Calculated properties

Crystal  Symmetry  Case  Theory  Result
Ir2RhNi2  C2/m  -  DFT-r2SCAN  frequency of the lowest Γ-point optical mode 151 1/cm; highest zone-centre vibrational wavenumber excluding the longitudinal-optical (LO) shift 240 1/cm
Pt6Sr4O19  I23  wavelength: 633, thickness: 10  DFT-PBEsol  smallest eigenvalue of the plasma frequency tensor 0.83 eV; principal plasma energy ratio ħω_p,mid/ħω_p,max 1; optical reflectivity at a wavelength of 633 nm 20 %; plasmonic quality factor −ε1/ε2 at 633 nm 0.00; perceptual lightness L* 49; a* 10